rutile GeO₂ (space group P4₂/mnm, tetragonal)
functional: r²SCAN
electron effective mass: 0.27 m_e

ZnSe
functional: r²SCAN
electron effective mass: 0.13 m_e
expt.: electron mass = 0.17 m_e (zincblende, 300 K, density-of-states)